First-principles data

PBEsol ΔSCF on r²SCAN+rVV10 geometries predicts that an Al atom (in C4H10AlO3; bonded to 2 C and O, and to 2 O of the surface) of the adsorbed product of the step O-AlEt2* + O3 → O-AlEt(CH2CH2-OOOH)* (earlier: AlEt3 monomer binds at O-H and loses Et as C2H6) on hydroxylated α-Al2O3(0001) termination with 15.3 μ-OH/nm² (surface coverage 0.73 nm⁻²) (remark: its lab check passed, but had no case like this; its calibration, in a metal, may not carry over; the product may have lower forms) has a core-level Al 2p3/2 binding energy (from the vacuum level of the adsorbate-free surface, calibrated to one measured line) of 77.06 eV.
r²SCAN ΔSCF on r²SCAN+rVV10 geometries predicts that a surface Al atom (bonded to 3 N, and to 2 F of the adsorbate; 1.6 Å below the adsorbate-free surface's top heavy atom) beside reacted WF6 (turned into F6OW (with O from the slab, on Al)) on AlN(10-10) with one OH on each surface Al atom and one H on each surface N atom (surface coverage 1.08 nm⁻²) (remark: its lab check passed, but had no case like this; the surface is metastable, as it has a lower form; its calibration, in a metal, may not carry over; other products may be lower) has a core-level Al 2p3/2 binding energy (from the vacuum level of the adsorbate-free surface, calibrated to one measured line) of 79.32 eV.
r²SCAN ΔSCF on r²SCAN+rVV10 geometries predicts that a surface Al atom (bonded to 7 Al, and to Cl of the adsorbate; 0.3 Å above the adsorbate-free surface's top heavy atom; one of 2 alike) beside intact adsorbed Si2Cl6 on pristine aluminum (111) substrate (surface coverage 0.91 nm⁻²) (remark: its lab check passed, but had no case like this; partly dissociated, with a bond stretched by over 18%; at best metastable, as a reacted form is lower) has a core-level Al 2p3/2 binding energy (from the Fermi level, calibrated to one measured line) of 73.08 eV, a core-level Al 2p3/2 binding-energy shift (relative to the substrate's own line) of 0.43 eV, an initial-state part of the Al 2p3/2 shift (relative to the substrate's own line) of 0.42 eV and a final-state (screening) part of the Al 2p3/2 shift (relative to the substrate's own line) of 0.01 eV.
RPBE ΔSCF on r²SCAN+rVV10 geometries gives an Al atom (in C4H10AlO; bonded to O and C, and to 2 N and 2 Ti of the surface) of the adsorbed product of the step AlMe2(OiPr) → AlMe(OiPr)* + Me* on clean (100)-oriented TiN surface (surface coverage 0.86 nm⁻²) (remark: its lab check passed, but had no case like this; the program warned about the relaxation's electronic state; its calibration, in a metal, may not carry over; the product may have lower forms) a core-level Al 2p3/2 binding energy (from the Fermi level, calibrated to one measured line) of 74.06 eV.
r²SCAN ΔSCF on r²SCAN+rVV10 geometries predicts that an Al atom (in C2H6Al; bonded to 2 C, and to 2 O of the surface) of the adsorbed product of the step AlMe3 → AlMe2* + Me* on wurtzite (B4) ZnO with a bare (10-10) surface (surface coverage 0.75 nm⁻²) (remark: its lab check passed, but had no case like this; its calibration, in a metal, may not carry over; the product may have lower forms) has a core-level Al 2p3/2 binding energy (from the vacuum level of the adsorbate-free surface, calibrated to one measured line) of 78.60 eV.
PBEsol ΔSCF on r²SCAN+rVV10 geometries gives an Al atom (in C2H6Al; bonded to 2 C, and to 2 O of the surface) of the adsorbed product of the step O-H* + AlMe3 → O-AlMe2* + CH4 on hydroxylated bixbyite Y2O3(111), with 3.1 bridging OH per nm² (coverage 0.52 per nm²) (remark: its lab check passed, but had no case like this; its calibration, in a metal, may not carry over; the product may have lower forms) a core-level Al 2p3/2 binding energy (from the vacuum level of the adsorbate-free surface, calibrated to one measured line) of 76.52 eV.
HSE06 ΔSCF on r²SCAN+rVV10 geometries predicts that an Al atom (in AlCl2; bonded to 2 Cl, and to 2 O of the surface) of the adsorbed product of the step O-H* + AlCl3 → O-AlCl2* + HCl on Ge(100)-(2×1), with one OH and one H on each dimer, and every OH on the same side of the row (coverage 0.78 per nm²) (remark: its lab check passed, but had no case like this; its calibration, in a metal, may not carry over; the product may have lower forms) has a core-level Al 2p3/2 binding energy (from the vacuum level of the adsorbate-free surface, calibrated to one measured line) of 79.01 eV.
HSE06 ΔSCF on r²SCAN+rVV10 geometries predicts that an Al atom (in C4H10AlO; bonded to O and C, and to Cl of the surface) of reacted AlMe2(OiPr) (split into C4H10AlClO (with Cl from the slab, with no bond to the surface) and CH3 (on Ge)) on Si0.5Ge0.5(100)-(2×1) slab whose dimer atoms each carry one Cl (surface coverage 0.82 nm⁻²) (remark: its lab check passed, but had no case like this; one random arrangement of the alloy; its calibration, in a metal, may not carry over; other products may be lower) has a core-level Al 2p3/2 binding energy (from the vacuum level of the adsorbate-free surface, calibrated to one measured line) of 79.67 eV.
PBEsol ΔSCF on r²SCAN+rVV10 geometries gives an Al atom (bonded to 2 C and Cl, and to F of the surface) of intact adsorbed AlMe2Cl on am-SiO2 with a surface F concentration of 4.1 at./nm² (surface coverage 0.69 nm⁻²) (remark: its lab check passed, but had no case like this; one small patch, and a learned potential made the glass; the surface is metastable, as it has a lower form; its calibration, in a metal, may not carry over; at best metastable, as a reacted form is lower) a core-level Al 2p3/2 binding energy (from the vacuum level of the adsorbate-free surface, calibrated to one measured line) of 79.44 eV.
PBEsol ΔSCF on r²SCAN+rVV10 geometries gives an Al atom (bonded to C and Cl, and to 3 Co of the surface) of intact adsorbed AlMe2Cl on pristine cobalt (0001) substrate (surface coverage 1.19 nm⁻²) (remark: its lab check passed, but had no case like this; partly dissociated, with a bond stretched by over 18%; its calibration, in a metal, may not carry over; at best metastable, as a reacted form is lower) a core-level Al 2p3/2 binding energy (from the Fermi level, calibrated to one measured line) of 73.08 eV.